{"formula": "GaInCa", "sg": "P-6m2", "xc": "r²SCAN", "shear modulus [GPa]": 40.5, "Young's modulus [GPa]": 95.5, "Poisson ratio": 0.18, "density [g/cm³]": 5.19, "hydrostatic bulk modulus [GPa]": 48.7, "universal anisotropy index": 0.23}
{"formula": "MoVZr", "sg": "Imma", "xc": "r²SCAN", "shear modulus [GPa]": 44.9, "Young's modulus [GPa]": 123, "Poisson ratio": 0.38, "density [g/cm³]": 7.59, "hydrostatic bulk modulus [GPa]": 165, "universal anisotropy index": 0.16}
{"formula": "Mn3TeS8", "sg": "R-3m", "xc": "r2SCAN+rVV10", "shear modulus [GPa]": 21.8, "Young's modulus [GPa]": 55.0, "Poisson ratio": 0.26, "density [g/cm³]": 3.81, "hydrostatic bulk modulus [GPa]": 30.6, "universal anisotropy index": 5.8}
{"formula": "AlSiO3", "sg": "P-31m", "xc": "r²SCAN", "shear modulus [GPa]": 96.9, "Young's modulus [GPa]": 244, "Poisson ratio": 0.26, "density [g/cm³]": 3.19, "hydrostatic bulk modulus [GPa]": 164, "universal anisotropy index": 1.1}